Calculated properties

Within r2SCAN+rVV10, O-deficient, La-doped monoclinic ZrO2 (P21/c), 12.5% of cation sites holding La and 3.12% of O sites empty for charge neutrality (clamped to the polar phase's (001) plane at +2% biaxial strain, in its own lowest orientation, one quasi-random Zr28La4O62 cell) is found to have a d_mean(La), bond length of 2.398 Å.